Calculated properties

OH/H-terminated Ge(100)-(2×1) (one of each per dimer, all OH on the same side of the dimer row), surface Ge atom (bonded to H and 2 Ge, and to F of the adsorbate; 1.6 Å below the adsorbate-free surface's top heavy atom) beside reacted F2 (split into 2 × F (on Ge)), coverage 0.78 per nm²
functional: PBEsol ΔSCF on r2SCAN+rVV10 geometries
remark: a 3p hole stands in for the 3d one; other products may be lower
core-level Ge 3d5/2 binding energy (from the vacuum level of the adsorbate-free surface, calibrated to one measured line): 34.75 eV
core-level Ge 3d5/2 binding-energy shift (relative to the substrate's own line): 0.88 eV